Calculations on YSb3S6 (space group P21/m) with GW (G₀W₀@HSE06) yield a theoretical bandgap energy of 1.97 eV. With HSE06 hybrid DFT, we obtain for Al₃BC₃ (space group P6₃/mmc, No. 194) a theoretical bandgap energy of 2.63 eV. With HSE06 hybrid DFT, we obtain for calcite-type strontium carbonate (space group R3̄c, No. 167) a theoretical bandgap energy of 6.56 eV. With HSE06 hybrid DFT, we obtain for Ag₅Hg₄P₈Cl₅ (space group C2/m, No. 12) a theoretical bandgap energy of 1.96 eV. Calculations on MgZnTi₂O₆ (space group R3, No. 146) with HSE06 hybrid DFT yield a theoretical bandgap energy of 4.98 eV. As measured, Cu2ZnSiTe4 (tetragonal, I-42m) has a band gap of 1.47 eV. With r2SCAN+rVV10, we obtain for kesterite-type Cu₂ZnSiTe₄ a theoretical bandgap energy of 0.73 eV. With r2SCAN meta-GGA, we obtain for Ti4CrGe3 (space group P-31m) a theoretical bandgap energy of 0.00 eV. Calculations on NaNi₄As₁₂ (space group Im3̄, No. 204) with r2SCAN meta-GGA yield a theoretical bandgap energy of 0.00 eV. With HSE06 hybrid DFT, we obtain for MgBeTe₂ (space group I4̄2d, No. 122) a theoretical bandgap energy of 2.87 eV. With HSE06 hybrid DFT, we obtain for Al₂GeS (space group I4̄2d, No. 122) a theoretical bandgap energy of 1.77 eV. Calculations on Sc₂SCl₂ (space group C2/m, No. 12) with r2SCAN meta-GGA yield a theoretical bandgap energy of 0.00 eV. Calculations on clinokurchatovite (CaMgB₂O₅) with r2SCAN meta-GGA yield a theoretical bandgap energy of 6.25 eV.